Calculated properties

Task: estimate the HSE06 on r2SCAN+rVV10 geometries result for monoclinic (P21/c) Hf0.5Zr0.5O2 with Y on 6.25% of the cation sites and F on 3.12% of the anion sites (stress-free, one quasi-random Hf15Zr15Y2O62F2 cell) (remark: not checked against measurements).
Answer: theoretical band gap (counting any defect levels) 5.47 eV

Task: estimate the PBEsol at r2SCAN's lattice result for a pair made of a B substitutional and a Se substitutional in silicon (+1 charge state, C_3v configuration).
Answer: average B–Si bond length (3 bonds of the defect B, 64-site supercell) 2.083 Å

Q: What does r2SCAN+rVV10//rev-vdW-DF2 give for the (103) surface of ZrAl3 in I4/mmm (outer planes as cut: Zr/Al/Zr/Al at depths of 0.0/0.5/0.9/1.3 Å, axes: 4.0 × 4.0 × 17.3 Å) (remark: not checked against measurements)?
A: The E_vac − EF is 3.42 eV.
When ZrAl3 (phase not stated) is measured, the work function is 3.31 eV (1400 K, approximate).

Q: What does ωB97X-D3(BJ) give for the transition state of the gas-phase reaction Ru(chd)(CO)2 + Si(OH)(NH2)3 → RuH(OSi(NH2)3)(chd)(CO)2 (singlet path; second reactant: a molecular model of a silanol on nitride; surface modeled: silicon nitride; chd: 1,3-cyclohexadiene)?
A: The distance between the H and O atoms of the bond being broken is 1.51 Å, the H-O Mayer bond order (breaking bond) is 0.20, the distance between the Ru and H atoms of the bond being made is 1.60 Å, the MBO of the forming Ru–H bond is 0.62, the distance between the Ru and O atoms of the bond being made is 2.14 Å and the MBO of the forming Ru–O bond is 0.46.